Within DFT-PBE, Ti3W3Zn4 in Amm2 is found to have an electronic DOS in a window of about ±0.2 eV centered on the Fermi energy of 0.927 states/eV per atom.
Within DFT-PBEsol, NbSiC2 in R3m, no. 160 (uniaxial [1-100] strain of +1.5%, laterally clamped) is found to have an electronic DOS in a window of about ±0.2 eV centered on the Fermi energy of 0.447 states/eV per atom, an average electron speed at the Fermi level of 3.462 10⁵ m/s, an E_strained − E_unstrained of 2.667 meV per atom and a uniaxial stress σ (positive in tension) of 5.526 GPa.